{"compound": "SnPbSeTe", "space_group": "Amm2, #38", "system": "(010) biaxial strain, ε = +1%", "method": "r2SCAN+rVV10", "V/N [Å3/atom]": 30.5}